Simulation summary

Ge(111):H with one H per top Ge, etch step (*Ge)3GeCl + HF(g) → (*Ge)2GeClF + *GeH (HF breaking the Ge-Ge back bond), surface unit cell of 1.25 nm² / transition-state theory on r2SCAN+rVV10 (remark: this method missed its lab check on barriers) / log10 of the rate of passing over the activation barrier in s⁻¹ per available site, gas reactant at 1 Torr, 25 °C: -26.8 / log10 of the rate of passing over the activation barrier in s⁻¹ per available site, gas reactant at 1 Torr, 250 °C: -14.1 / log10 of the rate of passing over the activation barrier in s⁻¹ per available site, gas reactant at 1 Torr, 600 °C: -7.2 / log10 of the surface reaction rate constant in s⁻¹ at 25 °C, from the adsorbed state: -22.1 / log10 of the surface reaction rate constant in s⁻¹ at 250 °C, from the adsorbed state: -7.5 / log10 of the surface reaction rate constant in s⁻¹ at 600 °C, from the adsorbed state: 0.3
α-cristobalite SiO$_{2}$(101) surface with 4.9 single silanol groups/nm², reaction O-WF5* + H2S → O-WF4(SH)* + HF (co-reactant's ligand exchange; following O-H* + WF6 → O-WF5* + HF; the grafted W is bonded to one O of the surface), 1.63 nm² surface cell / transition-state theory on rev-vdW-DF2//r2SCAN+rVV10 (remark: r2SCAN+rVV10 missed its lab check on barriers; a higher saddle may lie on the way) / log10 of the pseudo-first-order rate constant (s⁻¹) for reaction of a free site with the gas at 1 Torr and 100 °C: -8.7 / log10 of the pseudo-first-order rate constant (s⁻¹) for reaction of a free site with the gas at 1 Torr and 200 °C: -6.9 / log10 of the pseudo-first-order rate constant (s⁻¹) for reaction of a free site with the gas at 1 Torr and 300 °C: -5.8 / log10 of the pseudo-first-order rate constant (s⁻¹) for reaction of a free site with the gas at 1 Torr and 400 °C: -5.0 / base-10 logarithm of the forward reaction rate constant (s⁻¹) from the adsorbed complex at 100 °C: -3.6 / base-10 logarithm of the forward reaction rate constant (s⁻¹) from the adsorbed complex at 200 °C: -0.9